First-principles data

compound & symmetry & system & theory & remark & result \\
\hline
Sc$_2$Pd$_2$Sn & P4/mbm, No. 127 & - & PBEsol & - & near-Fermi-level density of states (DOS, window half-width ≈ 0.4 eV) 0.515 states/eV per atom; G$_{VRH}$ 38.01 GPa; E$_{Hill}$ 102.7 GPa; stiffness matrix element C11 169.6 GPa; stiffness matrix element C12 89.30 GPa; stiffness matrix element C13 94.88 GPa \\
Y$_2$GaTe & C2/c, No. 15 & Al incorporated on the Ga sublattice, 1 in every 10 substituted & LDA & - & near-Fermi-level density of states (DOS, window half-width ≈ 0.4 eV) 0.607 states/eV per atom \\
Fe3Co8NiPd & Cm & - & SCAN+rVV10 & - & near-Fermi-level density of states (DOS, window half-width ≈ 0.4 eV) 0.698 states/eV per atom; degree of spin polarisation around E$_F$ -62.18 %; largest atomic spin magnetic moment 2.950 μB \\
V$_4$C$_2$PS & P$\bar{6}$m2, No. 187 & B incorporated on the C sublattice, 1 in every 8 substituted & BEEF-vdW & - & near-Fermi-level density of states (DOS, window half-width ≈ 0.4 eV) 0.619 states/eV per atom \\
Sr$_2$Ca$_2$La$_4$In$_7$Sn & R$\bar{3}$m, No. 166 & far configuration & LDA & - & near-Fermi-level density of states (DOS, window half-width ≈ 0.4 eV) 0.705 states/eV per atom \\
γ-TiCu & P4/nmm & - & optPBE-vdW & - & near-Fermi-level density of states (DOS, window half-width ≈ 0.4 eV) 0.619 states/eV per atom \\
BaCaRh2Ge2 & P4mm & Sb substituting for Ge (site 2 of 2), 1 in 8 & HSE12s & doubtful: the average over energy may be far from the value at the Fermi level itself, and can even change the other way & near-Fermi-level density of states (DOS, window half-width ≈ 0.4 eV) 0.396 states/eV per atom \\
HfTi4NbN6 & P3m1 & neutral Hf-on-Ti antisite (site 1 of 4), 48-atom cell & rev-vdW-DF2 & - & near-Fermi-level density of states (DOS, window half-width ≈ 0.4 eV) 0.420 states/eV per atom \\
Ga2SnBi2 & I4/mmm & Ag substituting for Bi, 1 in 10 & MS-PBEl & - & near-Fermi-level density of states (DOS, window half-width ≈ 0.4 eV) 0.486 states/eV per atom \\
Ta$_2$Mo$_2$S$_5$Se$_3$ & P3m1, No. 156 & - & HSE06+D3(BJ) & - & near-Fermi-level density of states (DOS, window half-width ≈ 0.4 eV) 0.301 states/eV per atom \\
TiPd$_{12}$Sn$_3$ & P4/mmm, No. 123 & neutral Pd vacancy defect (site 5 of 5), 32-atom host supercell & r2SCAN+D3(BJ)-ATM & - & near-Fermi-level density of states (DOS, window half-width ≈ 0.4 eV) 0.303 states/eV per atom \\
A15 V$_3$Al & - & - & PBEsol+SOC & - & near-Fermi-level density of states (DOS, window half-width ≈ 0.4 eV) 1.518 states/eV per atom \\
1T'-tantalum ditelluride & - & La incorporated on the Ta sublattice (site 2 of 2), La doping level: 11.1% & r2SCAN+D3(BJ) & doubtful: the cells may differ in a second way, such as a distortion that only some of them made, so their differences needn't come from the stated change & near-Fermi-level density of states (DOS, window half-width ≈ 0.4 eV) 0.436 states/eV per atom \\
cubic perovskite strontium ferrate(IV) & Pm$\bar{3}$m, No. 221 & Ru incorporated on the Sr sublattice, 1 in every 8 substituted & HSE06 & - & near-Fermi-level density of states (DOS, window half-width ≈ 0.4 eV) 0.089 states/eV per atom; degree of spin polarisation around E$_F$ 99.87 %; net μ$_{spin}$ per cell 34 μB; largest atomic spin magnetic moment 3.819 μB \\
Ru$_2$Co$_3$Ni$_2$ & Cm, No. 8 & - & r2SCAN & - & near-Fermi-level density of states (DOS, window half-width ≈ 0.4 eV) 0.984 states/eV per atom; degree of spin polarisation around E$_F$ -30.98 %; largest atomic spin magnetic moment 2.087 μB \\
Mg2Pd5Au5 & C2/m & neutral Pd vacancy (next to 8 Au, 2 Mg and 2 Pd), 36-atom cell & PBEsol & - & near-Fermi-level density of states (DOS, window half-width ≈ 0.4 eV) 0.404 states/eV per atom \\